| Crystal | Symmetry | Functional | Hole mass (harmonic mean over directions) [m_e] |
|---|---|---|---|
| Ba2SH2 | I4/mmm | LDA | 0.673 |
| NbLiTe2 | P63/mmc | MS-B86bl | 0.899 |